First-principles data

Within HSEsol, gamma′-Fe4N is found to have a formation enthalpy of -0.1 eV per atom. Experiment gives it a formation enthalpy of -2.6 kcal/mol (298 K).
Within SCAN, B19 TiPt (space group Pmma) is found to have a formation enthalpy of -1.2 eV per atom.
LiCsSO4 (space group Pnma) was studied in optB86b-vdW, where its formation enthalpy equals -2.0 eV per atom.
Within PET-OMATPES (a learned potential that was trained on r2SCAN), at its own relaxed structure and not DFT's, rhombohedral TiF3 (remark: in space group Pm-3m) is found to have a formation enthalpy of -3.6 eV per atom. In the lab, TiF3 (R-3c) shows a formation enthalpy of -3.72 eV/atom (298 K).